When a (001)-cut slab of MnTe2 (t ≈ 8 Å, outermost Mn atoms replaced with Cr) is calculated with DFT-PBE, the work function Φ is 4.86 eV.
We ran DFT (LDA) on the (010) facet of sinoite (Si2N2O) (slab thickness = 11.0 Å) and found that its surface energy per unit area is 2.36 J/m².
When the neutral Ti vacancy (V_Ti) in Ti2GaAs3 (space group P-6m2, #187) (24 atoms per supercell) is calculated with MS2, the DOS near EF (about ±0.4 eV) is 0.481 states/eV per atom.
When Ta2NbC3 (space group I4/mmm, #139) is calculated with PET-OMAD-S (machine-learned potential) (remark: without LO-TO splitting), the top zone-centre optical mode is 636 cm⁻¹.
We ran DFT-PBE on a (001)-oriented RuNiGeSi surface (space group P21, #4) (slab thickness = 9.4 Å) (remark: doubtful: it includes the strain energy of another functional's geometry) and found that its surface energy per unit area is 1.64 J/m².
We ran GFN1-xTB (tight binding) on a freestanding sheet of Zr3PtSeS7 (remark: doubtful: the cell and its end members may not have kept one structure) and found that its mixing enthalpy ΔH_mix with respect to Pt4SeS7 and Zr4SeS7 in the same 2D structure is -100.3 meV atom⁻¹.
We ran DFT-PBE on a (11-20)-oriented YSi2 surface (space group P6/mmm, #191) (slab thickness = 10.2 Å) and found that its DOS near EF (about ±0.2 eV) is 0.377 states/eV per atom.
When a (010)-oriented PtPdGeSi surface (space group P21/m, #11) (slab thickness = 3.6 Å) is calculated with DFT-PBEsol, the DOS near EF (about ±0.2 eV) is 0.642 states/eV per atom.
We ran r2SCAN+D3(BJ) on Zr4CN3 (space group C2/m, #12) (remark: doubtful: it includes the strain energy of another functional's geometry) and found that its E_f is -1.71 eV atom⁻¹.
We ran DFT-PBE on Hg3Li (space group P63/mmc, #194) and found that its DOS near EF (about ±0.4 eV) is 0.280 states/eV per atom.
We ran DFT-PBEsol on ordered PdGe0.5Si0.5 (space group P21/m, #11) and found that its closest atom–atom distance is 2.424 Å.
We ran DFT-PBEsol on a (001)-cut slab of Ta3GeSi5 (approximately 13 Å in thickness, {0001}-oriented in the parent hexagonal frame, gallium in place of the outermost silicon) and found that its work function Φ is 4.18 eV.